Computed values

formula	system	method	max. harmonic vib. freq. [cm-1]
[Cu(CN)(H2O)4]⁺(aq)	square pyramidal, doublet, ligand bound by 1 C; ligand, in any protonation state: cyanide	B3LYP-D4/C-PCM with no outer waters	3834